Simulation summary

With r2SCAN, we obtain for SrMg2Rh (Cmcm) a strontium 4d density of states at the Fermi energy per eV per strontium atom of 0.57 and a rhodium 4d density of states at the Fermi energy per eV per rhodium atom of 0.40.
Calculations on V3Ti2KO12 (No. 167) with r2SCAN yield a Ti NQCC (absolute value) of 2.98 MHz, a highest-frequency Ti NQR line of 0.638 MHz, an electric field gradient Vzz at V of -0.25 ×10²¹ V/m², a (Vxx − Vyy)/Vzz at the V site of 0.62, a V NQCC (absolute value) of 0.320 MHz and a highest-frequency V NQR line of 0.066 MHz.